Calculated properties

interstitial hydrogen near the interface of SiO2 with Si0.75Ge0.25(001) pseudomorphically strained to Si, amorphous SiO2 layer, 1.0 Å away from interface 2, bonded to 1 oxygen when the charge is +1 and to 1 silicon when it is -1
functional: HSE06
remark: one site in one model; a metastable level; its rebonding leaves an atom further out short of a bond; this method missed its lab check; includes rebonding
trap energy ET − Ev in Si0.75Ge0.25 band-edge reference, vertical transition 0 → +1: -0.07 eV
relaxation energy after the vertical transition from charge 0 to +1: 0.75 eV
configuration-coordinate difference ΔQ between the +1 and 0 charge states: 6.6 amu^½ Å